Formula & Symmetry & System & Functional & Remark & Result & experiment \\
\hline
B2 MnPd & Pm-3m & - & PBE & not the ground state & unit-cell parameter a 3.123 Å; density 8.798 g/cm³; mean nearest-neighbour distance 2.704 Å & a = 3.16 Å (β, CsCl type, approximate) \\
TaMoSe₃Te & P3m1, no. 156 & -1% [11̄00] uniaxial strain & rev-vdW-DF2 & - & unit-cell parameter a 3.408 Å; unit-cell parameter c 13.25 Å; density 7.942 g/cm³; mean nearest-neighbour distance 2.600 Å; shortest Se–X distance (X in the first shell) 2.558 Å; distance from selenium to the furthest atom in its first coordination sphere 2.582 Å & - \\
Cd2BiAsTe6 & P31m & - & PBE & - & unit-cell parameter a 7.180 Å; unit-cell parameter c 7.294 Å; density 6.499 g/cm³; mean nearest-neighbour distance 2.889 Å & - \\
YGa₂ & P6/mmm, no. 191 & - & PBEsol & - & unit-cell parameter a 4.161 Å; unit-cell parameter c 4.038 Å; density 6.263 g/cm³; mean nearest-neighbour distance 2.648 Å & a = 4.217, c = 4.111 Å (AlB2 type) \\
B20 ruthenium monosilicide & - & - & PBEsol & - & unit-cell parameter a 4.690 Å; density 8.315 g/cm³; mean nearest-neighbour distance 2.380 Å & a = 4.703 Å (FeSi type), density 8.25 g/cm³ (FeSi type) \\
HfTiN & Cmmm, no. 65 & -1% [100] uniaxial strain & r2SCAN & - & unit-cell parameter a 6.951 Å; cell length b 7.515 Å; unit-cell parameter c 3.147 Å; density 9.712 g/cm³; mean nearest-neighbour distance 2.125 Å; shortest N–X distance (X in the first shell) 2.092 Å & - \\
Ta2NbN3 & Amm2 & - & PBEsol & - & unit-cell parameter a 2.867 Å; cell length b 2.928 Å; unit-cell parameter c 15.21 Å; density 12.92 g/cm³; mean nearest-neighbour distance 2.209 Å & - \\
CaPbPt3O8 & R3m & +3% uniaxial strain along [11-20] & LDA & - & unit-cell parameter a 6.240 Å; unit-cell parameter c 15.34 Å; density 9.064 g/cm³; mean nearest-neighbour distance 2.062 Å; shortest Pt–X distance (X in the first shell) 2.004 Å; distance from platinum to the furthest atom in its first coordination sphere 2.042 Å & - \\
YSc₃In₂N₆ & Pmm2, no. 25 & - & PBE & - & unit-cell parameter a 3.298 Å; cell length b 4.670 Å; unit-cell parameter c 9.818 Å; density 5.902 g/cm³; mean nearest-neighbour distance 2.282 Å & - \\
tetragonal dimolybdenum boride & I4/mcm, no. 140 & - & LDA & - & unit-cell parameter a 5.464 Å; unit-cell parameter c 4.699 Å; density 9.599 g/cm³; mean nearest-neighbour distance 2.346 Å & a = 5.547, c = 4.739 Å (tetragonal I4/mcm, 0 K), density 9.31 g/cm³ (X-ray density) \\
CaVBO₄ & Ccc2, no. 37 & - & PBE+U & - & unit-cell parameter a 8.521 Å; cell length b 15.70 Å; unit-cell parameter c 5.999 Å & - \\
LaYSc₂O₆ & R32, no. 155 & under an applied pressure of 2 GPa & PBE & - & unit-cell parameter a 5.708 Å; unit-cell parameter c 13.76 Å; density 5.308 g/cm³; mean nearest-neighbour distance 2.124 Å; shortest Sc–X distance (X in the first shell) 2.077 Å; distance from scandium to the furthest atom in its first coordination sphere 2.106 Å & - \\
zirconium(IV) selenide & Pca2₁, no. 29 & under an applied pressure of 7.5 GPa & r2SCAN & - & unit-cell parameter a 6.621 Å; cell length b 6.217 Å; unit-cell parameter c 6.272 Å; density 6.411 g/cm³; mean nearest-neighbour distance 2.610 Å; Se-site bond distance averaged over the first neighbor shell 2.704 Å & ZrSe2 (hexagonal, P-3m1) at ambient pressure: density 5.48 g/cm³ \\
WMo3N4 & P-6m2 & - & PBE & - & unit-cell parameter a 2.861 Å; unit-cell parameter c 11.45 Å; density 10.80 g/cm³; mean nearest-neighbour distance 2.159 Å; shortest N–X distance (X in the first shell) 2.135 Å; distance from nitrogen to the furthest atom in its first coordination sphere 2.256 Å & - \\
NiAs-type chromium(II) telluride & P6₃/mmc, no. 194 & non-spin-polarized & PBEsol & - & unit-cell parameter a 4.174 Å; unit-cell parameter c 4.782 Å; density 8.265 g/cm³; mean nearest-neighbour distance 2.541 Å & CrTe (NiAs type, P63/mmc): a = 3.981, c = 6.211 Å \\
HfZrSn₂Se₈ & - & two-dimensional structure, uniaxial strain εxx = -1.2%, x ∥ shortest lattice vector & PBEsol & - & unit-cell parameter a 7.386 Å; cell length b 13.31 Å; mean nearest-neighbour distance 2.669 Å; out-of-plane distance between the outermost atoms 3.194 Å; shortest Hf–X distance (X in the first shell) 2.651 Å; distance from hafnium to the furthest atom in its first coordination sphere 2.696 Å & - \\